Computed values

Task: estimate the r²SCAN result for the (001) surface of Ti2Co7 (Fmmm) (11.6 Å film) (remark: doubtful).
Answer: work function 4.6 eV

Q: What does r2SCAN+rVV10 give for Nb2Co2GaSb(110) (I-42d) (8.2 Å film)?
A: The work function is 4.3 eV.

Task: estimate the r2SCAN+D3(BJ) result for Sc2ZrN3(001) (Immm) (4.8 Å film).
Answer: work function 2.3 eV

Q: What does HSEsol give for a (100) film of Hf2Co2In (about 7 Å thick (on the ordered crystal's own axes), with Ir for the outermost Co)?
A: The work function is 3.9 eV.

Task: estimate the r²SCAN result for CrTiSiN(11-20) (R3m) (8.7 Å film).
Answer: work function 3.5 eV

Task: estimate the r²SCAN result for the (101) surface of RuNi2Al3 (P4/mmm) (8.4 Å film).
Answer: work function 4.5 eV

Task: estimate the r²SCAN result for BaAu3Ge(100) (I4mm) (11.9 Å film).
Answer: work function 3.7 eV

Task: estimate the HSE06 result for CoPt3(100) (I4/mmm) (7.6 Å film).
Answer: work function 5.1 eV

Q: What does PBEsol give for a (001) film of BaNiSi (about 8 Å thick (on the ordered crystal's own axes), with Ga for the outermost Si)?
A: The work function is 4.0 eV.

Task: estimate the HISS+SOC result for La3Zn2Al(110) (P4/mmm) (13.0 Å film).
Answer: work function 3.1 eV

Q: What does optPBE-vdW give for RuCo2Ni2(100) (C2/m) (10.8 Å film)?
A: The work function is 5.1 eV.

Q: What does LDA give for a (100) film of YScGa (about 8 Å thick (on the ordered crystal's own axes), with In for the outermost Ga)?
A: The work function is 4.2 eV.

Q: What does r²SCAN give for the (110) surface of Ba2Sr2Zn (I4/mmm) (8.7 Å film)?
A: The work function is 2.5 eV.

Task: estimate the HSE06 result for TaRu2(001) (I41/amd) (18.0 Å film).
Answer: work function 5.0 eV

Task: estimate the PBEsol result for LaCu2GaSn(100) (P4/nmm) (4.4 Å film) (remark: doubtful: the cells may differ in a second way, such as a distortion that only some of them made, so their differences needn't come from the stated change).
Answer: work function 4.1 eV

Task: estimate the vdW-DF3-opt2 result for a thin (110)-oriented layer of Ti4FeNi (about 8 Å thick, with Cu for the outermost Fe).
Answer: work function 4.3 eV